{"compound": "Zr2V6Sb9", "space_group": "P4/nmm", "method": "PBEsol", "total magnetic moment per atom [μ_B/atom]": 0.00}
{"compound": "ordered Mg0.2Zn0.8Te", "space_group": "P3m1, #156", "method": "r2SCAN+rVV10", "hydrogenic donor ionization energy ED [meV]": 21.1, "donor Bohr radius [Å]": 35.9, "static relative permittivity εr screening a point charge": 9.5}
{"compound": "CoP3", "space_group": "Im-3", "method": "r2SCANh", "calculated VBM–CBM gap [eV]": 0.24, "experimental value": "band gap = 0.43 eV (skutterudite, 298 K)"}
{"compound": "Ag2InGaS4", "space_group": "I-4", "method": "HSE06+D3", "enthalpy of formation [eV atom⁻¹]": -0.58}
{"compound": "Cu2MoO5", "space_group": "C2/m", "method": "r2SCAN+U", "remark": "the magnetic order is undecided", "total magnetic moment per atom [μ_B/atom]": 0.12}
{"compound": "Ca16Mg7MnBi16", "space_group": "P1", "method": "r2SCAN+rVV10", "shear modulus of elasticity [GPa]": 21, "Young's modulus of elasticity [GPa]": 52}
{"compound": "NaNiIO6", "space_group": "P312", "method": "r2SCAN+U+rVV10", "bulk modulus B [GPa]": 76}
{"compound": "niobium tungsten selenide (Nb3WSe8)", "space_group": "Cm, #8", "method": "r2SCAN+D4", "remark": "the magnetic order is undecided", "total magnetic moment per atom [μ_B/atom]": 0.08}
{"compound": "silver indium molybdenum oxide (AgInMo2O8)", "space_group": "P2/c, #13", "method": "HSE06", "calculated smallest direct gap [eV]": 3.43, "calculated band gap in the presence of spin-orbit coupling [eV]": 3.29, "crystallographic density Dx [g/cc]": 5.94, "E_hull (compound itself excluded from the hull) [meV atom⁻¹]": 39, "experimental value": "AgInMo2O8 (phase not stated): optical gap = 2.25 eV (powder, nanostructure, hydrothermal nanosheets, from absorption edge, UV-vis diffuse reflectance)"}
{"compound": "intermetallic La3Co2Ga3", "space_group": "Cmcm, #63", "method": "r2SCAN", "total magnetic moment per atom [μ_B/atom]": 0.00}
{"compound": "Sc3PN(201)", "space_group": "Pnma, #62", "method": "r2SCAN", "surface energy per unit area [J m⁻²]": 1.35}
{"compound": "calcium tin sulfide (CaSn3S4)", "space_group": "Pm, #6", "method": "r2SCAN+rVV10", "total magnetic moment per atom [μ_B/atom]": 0.00}
{"compound": "HgCdTeSe", "space_group": "I212121, #24", "method": "derived from HSE06, and from the study of doping limits (r2SCAN+rVV10, against HSE06's band edges)", "energy difference between the n-type and p-type doping limits [eV]": 1.40}
{"compound": "irarsite (IrAsS)", "space_group": "P213, #198", "system": "neutral vacancy on the As sublattice, at the As-rich extreme", "method": "r2SCAN", "E_form [eV]": 4.74}
{"compound": "aluminum vanadium oxide (AlVO4)", "space_group": "P-1, #2", "system": "(01-1) surface plane", "method": "r2SCAN", "r2SCAN molecular adsorption energy of H2O [eV]": -1.62}
{"compound": "intermetallic Fe8Ga", "space_group": "I4/mmm, #139", "method": "r2SCAN", "total magnetic moment per atom [μ_B/atom]": 2.32}
{"compound": "rubidium lanthanum selenide (RbLaSe4)", "space_group": "P4/nbm, #125", "method": "HSE06", "calculated smallest direct gap [eV]": 2.25, "calculated band gap in the presence of spin-orbit coupling [eV]": 1.58}
{"compound": "Mg2In2Se5", "space_group": "P-3m1", "method": "HSE06+D3", "cell volume per atom [A^3/atom]": 24.5}
{"compound": "ScVSi", "space_group": "P4/nmm", "method": "r2SCAN+rVV10", "enthalpy of formation [eV atom⁻¹]": -0.69}
{"compound": "Cu2GaAlS4", "space_group": "I-4", "method": "r2SCAN", "total magnetic moment per atom [μ_B/atom]": 0.00}
{"compound": "AlB2-type ZrB2(11-20)", "method": "LDA", "vacuum work function [eV]": 4.25, "experimental value": "ZrB2 (P6/mmm): work function = 3.67 eV (extrapolated to 0 K; increases linearly with temperature, thermionic emission)"}
{"compound": "MgTi2N3", "space_group": "Pnma", "system": "(010) surface", "method": "r2SCAN", "surface energy per unit area [J m⁻²]": 1.28}
{"compound": "thallium tin chloride (Tl2SnCl6)", "space_group": "Fm-3m, #225", "system": "(111) surface plane", "method": "DD-RSH-CAM, as a correction to r2SCAN+rVV10", "ionization energy (IE) calculated with the DD-RSH-CAM hybrid functional [eV]": 8.97, "electron affinity χ calculated with DD-RSH-CAM [eV]": 3.76}
{"compound": "lithium nickel tin oxide (Li2NiSnO4)", "space_group": "P2/m, #10", "method": "r2SCAN+U", "remark": "the crystal is unstable", "decomposition energy per O2 released [eV per molecule]": 4.61}